crystal & space group & functional & result \\
\hline
Ba$_3$ScInN$_4$ & P2$_1$/m, monoclinic & r²SCAN & crystallographic density D$_x$ 5.25 g/cc; energy relative to competing phases 145 meV/atom; cohesion energy 4.37 eV/atom; DOS(E$_F$) 0.26 per eV per atom \\
NbMn$_2$Co$_3$B$_3$ & Pmma, orthorhombic & r²SCAN & crystallographic density D$_x$ 7.61 g/cc; cohesion energy 5.46 eV/atom; DOS(E$_F$) 0.299 per eV per atom \\